a free-standing (-111) film of 5 cation layers cut from monoclinic (P21/c) ZrO2, 2×1 cell, bare; one-shot HSE06 on r²SCAN+rVV10 orbitals and geometries (remark: not checked against measurements; the k-mesh can miss a band edge); EA (bulk band edge, mean of both faces): 2.58 eV
free-standing (010) slab of monoclinic (P21/c) HfO2 with 6 cation layers, -3% in-plane biaxial strain, unpassivated; HSE06 on r²SCAN+rVV10 geometries (remark: not checked against measurements; the k-mesh can miss a band edge); EA (bulk band edge, mean of both faces): 3.42 eV
free-standing (-101) slab of monoclinic (P21/c) Hf0.5Zr0.5O2 with 8 cation layers, interleaved Hf and Zr planes, top and bottom surfaces each with 3 NH3 adsorbed per 35 Å² cell; r²SCAN+rVV10 (remark: not checked against measurements; some molecules are loosely bound and turn easily; sensitive to the arrangement of H; the k-mesh can miss a band edge); EA (bulk band edge, mean of both faces): 0.60 eV
unsupported (110) slab of rutile TiO2 (space group P42/mnm) containing 4 cation layers, 1 adsorbed H2O per face in a 2×1 cell (38 Å²); r²SCAN+rVV10 (remark: not checked against measurements; sensitive to the arrangement of H; the k-mesh can miss a band edge); EA (bulk band edge, mean of both faces): 4.16 eV